First-principles data

compound & symmetry & method & remark & result \\
\hline
cubic CdS(110)/orthorhombic KNbO$_3$(010) & - & r²SCAN+rVV10 & - & interface separation energy 0.927 J/m^2; shortest distance across the interface 2.56 Å; interfacial dipole 0.523 eV \\
P63/mmc Na3Sb(10-10) on Pnma SrCaSn(100) & - & r²SCAN+rVV10 with HSE06 band edges & - & valence band lineup (Na$_3$Sb measured from SrCaSn) -0.876 eV; conduction band lineup (Na$_3$Sb measured from SrCaSn) -0.608 eV \\
WC-type MoP(10$\bar{1}$1)/rhombohedral B(10$\bar{1}$1) & - & r²SCAN+rVV10 & - & shortest distance across the interface 2.08 Å \\
amorphous Hf0.9Al0.1O1.95 on GaN & - & r²SCAN with hybrid band edges & a learned potential made the glass & VBO (barrier for holes) 1.05 eV \\
F-43m CuI(100) on Pnnm RuP2(101) & - & r²SCAN+rVV10 & - & interface separation energy 0.919 J/m^2; shortest distance across the interface 2.29 Å; interfacial dipole -0.0163 eV \\
Sc$_2$Ti$_{13}$Re$_4$Os$_2$B$_{18}$ & Cmmm, No. 65 & PBEsol & - & modulus of rigidity 164 GPa; E 403 GPa \\
cubic TiW(111) [bcc (111)]/hexagonal BN(0001) & - & r²SCAN+rVV10 & - & shortest distance across the interface 2.52 Å; interfacial dipole 1.01 eV \\
body-centered tetragonal In(101)/cubic CuI(110) & - & r²SCAN+rVV10 & this method failed a lab check: work of separation & interface separation energy 0.515 J/m^2 \\